We ran MACE-MPA-0 (machine-learned potential) on ordered In0.6Al0.4As0.4Sb0.6 (Imm2, orthorhombic) (-0.75% (001) biaxial strain) and found that its E_strain is 0.609 meV per atom and its ⟨σ∥⟩ (tension positive) is -0.425 GPa.